Computed values

Within r²SCAN, tetragonal Ni4LuP2 [P42/mnm] ((100) in-plane biaxial strain of +0.75%) is found to have an average volume per atom of 12.5 Å³/atom.